Calculated properties

Mo<sub>2</sub>W<sub>3</sub>Nb<sub>3</sub> [Immm] by PET-OMat-S (machine-learned potential) -> cell volume per atom 16.7 Å3/atom